Computed values

Q: What does r²SCAN give for PdIn in #221?
A: The unit-cell parameter a is 3.267 Å, the density is 10.54 g/cc, the average distance from each atom to its closest neighbor is 2.829 Å, the d_min(In–first shell) is 2.829 Å and the longest In bond length in the first coordination shell is 2.829 Å.
As measured, it has a = 3.249 Å (B2).